Calculated properties

* amorphous In-Ga-O with In:Ga = 2:1, In atom (bonded to 6 O; 2.76 Å from the defect) at interstitial H (charge +1; as a hydroxyl; nearest metals In at 2.5 Å, In at 2.5 Å, In at 2.8 Å, In at 3.0 Å and In at 3.1 Å): DFT-r2SCAN (remark: not checked against measurements; a learned potential made the glass; without the cell's charged background, about 0.2 eV higher per unit of positive charge; with the core hole its sign may differ) ΔEB(In 1s, initial state) with respect to the pristine-film In average 0.04 eV, initial-state In 1s core-level binding energy shift relative to the same atom in the defect-free structure 0.13 eV
* amorphous In-Zn-O with In:Zn = 1:2, In atom (bonded to 5 O; to 6 O without the defect; 3.88 Å from the defect) at interstitial H (charge +1; as a hydroxyl; nearest metals Zn at 2.5 Å, Zn at 2.5 Å, Zn at 2.7 Å, Zn at 2.7 Å and In at 2.8 Å): DFT-r2SCAN (remark: not checked against measurements; a learned potential made the glass; without the cell's charged background, about 0.2 eV higher per unit of positive charge; with the core hole its sign may differ) ΔEB(In 1s, initial state) with respect to the pristine-film In average -0.13 eV, initial-state In 1s core-level binding energy shift relative to the same atom in the defect-free structure 0.00 eV
* InGaZnO4 (amorphous, low density, 5.24 g/cm³), In atom (bonded to 6 O; 3.45 Å from the defect) at an O vacancy with one H 2.5 Å away (charge -1; as H on metal; the missing O was bonded to 2 In and 2 Zn; the metals nearest to the vacant site are In at 1.7 Å, Zn at 1.8 Å, In at 2.1 Å, Zn at 2.3 Å and Ga at 3.4 Å): DFT-r2SCAN (remark: not checked against measurements; a learned potential made the glass; it may ionize in a larger cell; metals trap two of the electrons, and in HSE06 such forms are almost never as stable as charge +1; without the cell's charged background, about 0.2 eV higher per unit of positive charge; with the core hole its sign may differ) ΔEB(In 1s, initial state) with respect to the pristine-film In average 0.05 eV, initial-state In 1s core-level binding energy shift relative to the same atom in the defect-free structure 0.04 eV
* amorphous In-Ga-Zn oxide (In:Ga:Zn = 3:2:1), In atom (bonded to 6 O; 2.95 Å from the defect) at interstitial H (charge +1; as a hydroxyl; nearest metals Ga at 2.4 Å, In at 2.5 Å, In at 2.8 Å, In at 2.9 Å and In at 3.0 Å): DFT-r2SCAN (remark: not checked against measurements; a learned potential made the glass; without the cell's charged background, about 0.2 eV higher per unit of positive charge; with the core hole its sign may differ) ΔEB(In 1s, initial state) with respect to the pristine-film In average 0.17 eV, initial-state In 1s core-level binding energy shift relative to the same atom in the defect-free structure 0.16 eV